{"compound": "Li3TaO4", "space_group": "C2/m, No. 12", "method": "r²SCAN", "distance to the next valence band [eV]": 0.01}
{"compound": "Rb2NaAsF6", "space_group": "Fm-3m, No. 225", "method": "r²SCAN", "distance to the next valence band [eV]": 2.62}
{"compound": "SrAtF", "space_group": "P4/nmm", "method": "r²SCAN+rVV10", "distance to the next valence band [eV]": 0.00}
{"compound": "(H3O)2MgZr2(SO4)6·2H2O", "space_group": "P1, No. 1", "method": "r²SCAN+rVV10", "distance to the next valence band [eV]": 0.99}
{"compound": "K2MgZnF6", "space_group": "P4/mmm, No. 123", "method": "r²SCAN", "distance to the next valence band [eV]": 0.57}
{"compound": "C13H9Cl2N5O2S", "space_group": "P-1, No. 2", "method": "r²SCAN+rVV10", "distance to the next valence band [eV]": 0.08}
{"compound": "PdH6C4O4", "space_group": "P2_1/m, No. 11", "method": "r²SCAN+rVV10", "distance to the next valence band [eV]": 1.38}
{"compound": "C13H10BrNO", "space_group": "P-1, No. 2", "method": "r²SCAN+rVV10", "distance to the next valence band [eV]": 0.01}
{"compound": "GaPO4", "space_group": "R-3, No. 148", "method": "r²SCAN", "distance to the next valence band [eV]": 0.00}
{"compound": "C16H24N6O10", "space_group": "P-1, No. 2", "method": "r²SCAN+rVV10", "distance to the next valence band [eV]": 0.45}
{"compound": "Ra2ZnSb2", "space_group": "Ibam, No. 72", "method": "r²SCAN+rVV10", "distance to the next valence band [eV]": 0.00}
{"compound": "C15H12O7", "space_group": "P-1, No. 2", "method": "r²SCAN+rVV10", "distance to the next valence band [eV]": 0.05}
{"compound": "K3DyAs2S8", "space_group": "C2/c, No. 15", "method": "r²SCAN+rVV10", "distance to the next valence band [eV]": 0.13}
{"compound": "laurionite (Pb(OH)Cl)", "method": "r²SCAN", "distance to the next valence band [eV]": 0.04}
{"compound": "CaSO3", "space_group": "Ama2", "method": "r²SCAN", "distance to the next valence band [eV]": 0.53}
{"compound": "C19H10ClNO4", "space_group": "Cc, No. 9", "method": "r²SCAN+rVV10", "distance to the next valence band [eV]": 0.04}
{"compound": "FeTiTe", "space_group": "F-43m, No. 216", "method": "r²SCAN", "distance to the next valence band [eV]": 0.00}
{"compound": "RbTlF2", "space_group": "Pmc2_1, No. 26", "method": "r²SCAN", "distance to the next valence band [eV]": 0.23}
{"compound": "dolomite-type SrSn(BO3)2", "space_group": "R-3", "method": "r²SCAN", "distance to the next valence band [eV]": 0.08}
{"compound": "NaAgPb2Cl6", "space_group": "R3", "method": "r²SCAN+rVV10", "distance to the next valence band [eV]": 0.00}
{"compound": "RbNaZn2P2", "space_group": "P-3m1", "method": "r²SCAN", "distance to the next valence band [eV]": 0.00}
{"compound": "Sn2WO5", "space_group": "P2_1/c, No. 14", "method": "r²SCAN+rVV10", "distance to the next valence band [eV]": 0.00}
{"compound": "NaBi(SeO4)2", "space_group": "C2/m, No. 12", "method": "r²SCAN", "distance to the next valence band [eV]": 0.43}
{"compound": "BaYAgTe3", "space_group": "P2_1/m, No. 11", "method": "r²SCAN+rVV10", "distance to the next valence band [eV]": 0.11}